First-principles data

formula & symmetry & case & functional & remark & result \\
\hline
RbTiPO$_{5}$ & Pna2$_{1}$, No. 33 & under 2.5 GPa pressure & LDA+U & doubtful & harmonic mean of the directional hole effective masses 1.993 m_0 \\
Rb$_{3}$K$_{2}$LiP$_{2}$ & R$\bar{3}$m, No. 166 & - & DFT-PBEsol & - & harmonic mean of the directional hole effective masses 1.575 m_0; G$_{VRH}$ 7.98 GPa; VRH Young's modulus 20.56 GPa; C11 33.04 GPa; C12 12.95 GPa \\
C6H14P4O4Te2 & P-1 & - & r²SCAN+D3(BJ) & - & harmonic mean of the directional hole effective masses 2.017 m_0 \\
CsK3S2 & Fmmm & - & vdW-DF-C09 & doubtful & harmonic mean of the directional hole effective masses 3.047 m_0 \\
Mg$_{4}$CdSnS$_{6}$ & P2/m, No. 10 & constrained to the Mg$_{4}$CdZnS$_{6}$ lattice & SCAN & - & harmonic mean of the directional hole effective masses 0.534 m_0 \\
Pb$_{3}$MgS$_{4}$ & Cmmm, No. 65 & - & DFT (r2SCAN) & - & harmonic mean of the directional hole effective masses 0.134 m_0; median energy of optical transitions 3.773 eV \\
AgCuCdSiS$_{4}$ & I$\bar{4}$, No. 82 & - & DFT (r2SCAN) & - & harmonic mean of the directional hole effective masses 0.588 m_0 \\
Pb$_{3}$SnS$_{3}$Se & R3m, No. 160 & - & DFT (r2SCAN) & doubtful & harmonic mean of the directional hole effective masses 0.115 m_0 \\
PtN$_{2}$ (platinum pernitride) & Pa$\bar{3}$, No. 205 & - & mTASK & - & harmonic mean of the directional hole effective masses 0.245 m_0 \\
Al4ZrGeS10 & Amm2 & +1% biaxial strain in the (100) plane, other dimensions held & TASK & - & harmonic mean of the directional hole effective masses 0.570 m_0 \\
Cd$_{5}$MgS$_{5}$Se & Cm, No. 8 & - & DFT (LDA) & - & harmonic mean of the directional hole effective masses 0.345 m_0 \\
LaYAl$_{2}$O$_{6}$ & Imm2, No. 44 & under 12 GPa pressure & rev-vdW-DF2 & doubtful & harmonic mean of the directional hole effective masses 1.028 m_0 \\
C10H14O4Pt & P-1 & at 6 GPa & r²SCAN+rVV10 & doubtful & harmonic mean of the directional hole effective masses 1.383 m_0 \\
Zr4Fe2Pt2SbAs3 & C2 & - & DFT-PBEsol & - & harmonic mean of the directional hole effective masses 1.124 m_0 \\
SiCl$_{4}$ (silicon tetrachloride) & I$\bar{4}$3m, No. 217 & under 1 GPa pressure & rev-vdW-DF2 & - & harmonic mean of the directional hole effective masses 1.634 m_0; median energy of optical transitions 9.805 eV \\
zinc-blende magnesium telluride & - & under 4.5 GPa pressure & WC & - & harmonic mean of the directional hole effective masses 0.407 m_0 \\
corundum-type indium(III) oxide & R$\bar{3}$c, No. 167 & - & DFT (r2SCAN) & doubtful & harmonic mean of the directional hole effective masses 1.658 m_0 \\
MgPtO$_{3}$ & P6$_{3}$22, No. 182 & - & r²SCAN+D3(BJ) & doubtful & harmonic mean of the directional hole effective masses 2.710 m_0 \\
Ga$_{2}$SeTe$_{2}$ & Imm2, No. 44 & uniaxially strained by +2.25% along [100] & TASK & - & harmonic mean of the directional hole effective masses 0.782 m_0 \\
LiLa2AgO2S2 & P-4m2 & - & DFT (LDA) & - & harmonic mean of the directional hole effective masses 0.611 m_0 \\
Mg$_{2}$BeCd$_{3}$S$_{6}$ & P3m1, No. 156 & - & DFT (LDA) & - & harmonic mean of the directional hole effective masses 0.469 m_0 \\
Li7TaO6 & R3 & +3% shear strain between [11-20] and [1-100] & DFT (r2SCAN) & - & harmonic mean of the directional hole effective masses 1.215 m_0; E(ε) − E(0) 1.482 meV per atom; shear stress 1.694 GPa \\
SrSnTeO$_{6}$ & P312, No. 149 & - & mTASK & - & harmonic mean of the directional hole effective masses 5.076 m_0 \\
Cu$_{3}$ClI$_{2}$ & Imm2, No. 44 & - & TASK & - & harmonic mean of the directional hole effective masses 0.711 m_0 \\
C$_{26}$H$_{12}$Se$_{8}$ & P$\bar{1}$, No. 2 & - & r²SCAN+D3(BJ) & doubtful & harmonic mean of the directional hole effective masses 2.697 m_0 \\
CsKInBi & R3m, No. 160 & under 2 GPa pressure & LAK & - & harmonic mean of the directional hole effective masses 0.576 m_0 \\
LiScSe$_{2}$ & P3m1, No. 156 & - & DFT (LDA) & - & harmonic mean of the directional hole effective masses 0.363 m_0 \\
demicheleite-(I) (bismuth sulfoiodide) & - & - & DFT (LDA) & - & harmonic mean of the directional hole effective masses 0.627 m_0 \\
ScSeCl$_{7}$ & P1, No. 1 & - & r²SCAN+D3(BJ) & doubtful & harmonic mean of the directional hole effective masses 6.885 m_0 \\
In2Ga2P3As & Pm & -0.75% biaxial strain in the (001) plane & DFT (r2SCAN) & - & harmonic mean of the directional hole effective masses 0.175 m_0; E(ε) − E(0) 1.432 meV per atom; mean in-plane normal stress in the tension-positive convention -1.211 GPa \\
Ga$_{3}$Al$_{3}$P$_{4}$N$_{2}$ & P3m1, No. 156 & - & HLE17 & - & harmonic mean of the directional hole effective masses 0.357 m_0 \\
C8H8O2Se2 & P-1 & - & r²SCAN+D3(BJ) & doubtful & harmonic mean of the directional hole effective masses 3.360 m_0 \\